{"formula": "vitreous SnO2", "case": "reaction Sn-O + CH3OH → Sn-OCH3 + H-O of one molecule with one Sn-O bond, bare site, one Sn–O bond (1.92 Å, Sn–O–Sn angle 140°) chosen for a low-lying TS, with 6 O around the Sn to be attacked and 2 Sn around the leaving O", "xc": "r2SCAN+rVV10", "remark": "a learned potential made the glass", "Bader charge on Sn at the site of attack [e]": 2.54, "q_Bader(leaving O) [e]": -1.24}